Simulation summary

Compound	Space group	Theory	Electronic DOS in a window of about ±0.4 eV centered on the Fermi energy [states/eV per atom]
Ag₆Ca₅Sr	P2/m	r²SCAN+rVV10+SOC	0.656